First-principles data

r²SCAN predicts that a (001)-oriented monoclinic KAgSiO$_3$ surface (space group C2/c) (7.5 Å film) has an IP of 5.40 eV.
PBE gives a substitutional lutetium impurity at the calcium site in orthorhombic cesium calcium chloride (space group Cmmm) (under -1.5% of biaxial strain in the (110) plane (on the ordered crystal's own axes), 1 in 6) a substitutional energy of 2.63 eV.
PBE+D3(BJ) gives neutral antisite aluminum on the phosphorus sublattice in rhombohedral AlBNP (space group R3m) (28-atom cell, from the pure elements) a formation energy of 4.11 eV.
PBE gives neutral interstitial nitrogen in cubic gold (space group Fm$\bar{3}$m) (27-atom cell) (remark: doubtful) a mean density of states in a window of roughly ±0.4 eV centred on E$_F$ of 0.324 states/eV per atom.
r²SCAN predicts that a substitutional silver impurity at the cadmium site in cubic Li$_2$AuCd (space group Fm$\bar{3}$m) (1 in 8) has a mean density of states in a window of roughly ±0.4 eV centred on E$_F$ of 0.279 states/eV per atom.
PBEsol gives a thin (010)-oriented layer of NiCu$_2$ (about 7 Å thick, with Ag for the outermost Cu) (remark: doubtful) a mean density of states in a window of roughly ±0.2 eV centred on E$_F$ of 0.788 states/eV per atom.
PET-OMAD-S (machine-learned potential) gives Cl substituting for I in Ta2Se8I (space group I422) (1 in 4) a substitutional energy of -0.29 eV.
LDA predicts that a neutral cesium vacancy defect in vacancy-ordered double perovskite cesium hexachloroplatinate (36-atom cell) (remark: doubtful: the moment doesn't fit the electron count, so bands are partly filled on this k-mesh) has a net spin magnetic moment per cell of 0.652 Bohr magnetons and a largest on-site spin moment of 0.063 Bohr magnetons.
r²SCAN gives monoclinic ordered W$_{0.5}$Mo$_{0.5}$Te$_{1.25}$Se$_{0.75}$ (space group Cm) (remark: doubtful: it includes the strain energy of another functional's geometry) an enthalpy of formation of -0.34 eV/atom.
PBEsol predicts that a (11-20) film of B2NP (about 7 Å thick (on the ordered crystal's own axes)) (remark: doubtful: the gap is so narrow that the bands may be crossed or inverted) has a computed E$_g$ (direct) of 0.721 eV.
PBE gives orthorhombic ordered Hf$_{0.5}$Zr$_{0.5}$SiO$_4$ (space group C222) a Voigt–Reuss–Hill shear modulus of 66.50 GPa and an E$_{Hill}$ of 178.7 GPa.
PBEsol gives a (010)-oriented monoclinic ordered In$_{0.25}$Ga$_{0.75}$N surface (space group Cm) (4.9 Å film) a mean nearest-neighbor separation of 1.907 Å, a distance between the top and bottom atomic planes of the slab of 3.527 Å and a closest atom–atom distance of 1.846 Å.
EAM (force field) predicts that rhombohedral MgAl (space group R$\bar{3}$m) has a V/N of 19.2 A^3/atom.
LDA gives a substitutional aluminum impurity at the zinc site in trigonal Cd$_2$ZnS$_3$ (space group P3m1) (1 in 4) a computed largest E$_g$ near the Fermi energy of 0.914 eV and a computed energy of the lowest unoccupied state relative to the highest occupied state of 0.000 eV.
PBE gives a (010)-oriented orthorhombic ordered Hf$_{0.75}$Zr$_{0.25}$O$_2$ surface (space group Immm) (3.4 Å film) a mean nearest-neighbor separation of 2.049 Å, a distance between the top and bottom atomic planes of the slab of 2.570 Å and a closest atom–atom distance of 2.036 Å.
PBEsol gives a substitutional arsenic impurity at the tellurium site (3-fold site) in orthorhombic ReSnS$_2$Te$_2$ (space group Imm2) (8.33% As) a lattice constant a of 6.822 Å, a b-axis length of 8.551 Å, a lattice parameter c of 11.28 Å, a ⟨d⟩ from the doped site to its 3 NNs of 2.597 Å and a lattice volume change on a per-atom basis of 0.619 %.
PBEsol gives a neutral O interstitial in LaIrSi3 (space group I4mm) (25-atom cell) a largest displacement of a host atom of 0.350 Å.
PET-MAD-S 1.6 (machine-learned potential) gives neutral antisite indium on the aluminum sublattice in trigonal InGaAlAs$_3$ (space group P3m1) (24-atom cell, from the pure elements) a formation energy of 0.49 eV.
PBE+D3(BJ) gives a two-dimensional crystal of monoclinic MoSSe (space group Cm) (2 layers) a mean nearest-neighbor separation of 2.441 Å, a height difference Δz between the highest and lowest atoms of 9.743 Å and an average spacing between neighboring layers of 6.229 Å.
PBEsol gives trigonal InAuSb$_2$ (space group P3m1) a lattice constant a of 4.277 Å, a lattice parameter c of 7.818 Å, a mass density of 7.443 g cm⁻³, a mean nearest-neighbor separation of 2.694 Å and a closest atom–atom distance of 2.649 Å.
r²SCAN+D4 gives a two-dimensional crystal of 3R-gallium selenide (2 layers) an energy of cleavage of 0.24 J/m^2.
PBEsol gives tetragonal Au$_2$CoSn (space group P4mm) a V/N of 16.5 A^3/atom.
PBEsol predicts that In2Al3P2As3 (space group R3m) has a lattice constant a of 4.071 Å and a lattice parameter c of 49.87 Å.
PET-OMat-S (machine-learned potential) gives a (10$\bar{1}$0)-oriented hexagonal InScS$_3$ surface (space group P6$_3$/mmc) (3.6 Å film) a specific surface energy of 0.35 J/m^2.
PBE+D3(BJ) predicts that a neutral niobium self-interstitial in monoclinic NbS$_2$Cl$_2$ (space group C2/m) (30-atom cell) has a computed largest E$_g$ near the Fermi energy of 0.472 eV and a computed energy of the lowest unoccupied state relative to the highest occupied state of 0.000 eV. Measurements on undoped NbS2Cl2 (C2/m) find a band gap of 1.89 eV (single crystal, 298 K, indirect, optical absorption).
r²SCAN gives rhombohedral ordered HgS$_{0.5}$Te$_{0.5}$ (space group R3m) (remark: doubtful) an enthalpy of formation of -0.15 eV/atom.
PBE+D3 gives neutral antisite bromine on the chlorine sublattice in cubic ordered Na$_3$OBr$_{0.5}$Cl$_{0.5}$ (space group Fm$\bar{3}$m) (40-atom cell, from the pure elements) (remark: doubtful: it includes the strain energy of another functional's geometry) a formation energy of 0.24 eV.
LDA+U predicts that orthorhombic MnCrAl$_2$O$_4$Cl$_4$ (space group Fmm2) (remark: doubtful: it includes the strain energy of another functional's geometry) has a ΔH$_{mix}$ relative to CrAlO$_2$Cl$_2$ (Pmm2) and MnAlO$_2$Cl$_2$ (Pmm2) of -5.995 meV/atom.
PBEsol gives a (010)-oriented monoclinic In$_2$AlP$_3$ surface (space group Cc) (6.1 Å film) a mean nearest-neighbor separation of 2.401 Å, a distance between the top and bottom atomic planes of the slab of 4.572 Å and a closest atom–atom distance of 2.330 Å.
HSE06@PBE predicts that a thin (110)-oriented layer of cadmium telluride (about 9 Å thick, with S for the outermost Te) has a computed E$_g$ (direct) of 1.692 eV.
PBEsol gives a neutral Ga-on-As antisite (site 3 of 4) in GaAl4As4Sb (space group R3m) (40-atom cell, from the pure elements) (remark: doubtful) a formation energy of 2.08 eV.
LDA gives a two-dimensional crystal of trigonal PbTiCl$_3$I$_3$ (space group P3) (1 layer) a computed energy gap of 1.22 eV.